Simulation summary

formula	space group	method	remark	result
Ga₄Ge₄Te₃S	Pm	evGW0@r2SCAN	-	computed band-gap energy 1.16 eV
Nb2IrAl3	P63/mmc	rev-vdW-DF2	doubtful: it includes the strain energy of another functional's geometry	formation enthalpy -0.62 eV per atom
Eu2ZnH6	P-3m1	PBEsol+U+SOC	-	DOS near EF (about ±0.2 eV) 0.008 states/eV per atom; highest spin magnetic moment among all atomic sites 6.690 μB; largest magnitude of the atomic orbital moment μL 0.036 μB
YTiCu₆	Pmm2	hybrid DFT (HSE06)	doubtful: it includes the strain energy of another functional's geometry	formation enthalpy -0.08 eV per atom